orthorhombic Zr$_2$IrNi intermetallic [Amm2], using the Zr$_2$CoNi cell parameters by r²SCAN -> theoretical band-gap energy 0.00 eV
monoclinic C$_6$H$_3$Cl$_3$ [C2/c], at 4 GPa by rVV10 -> theoretical band-gap energy 2.95 eV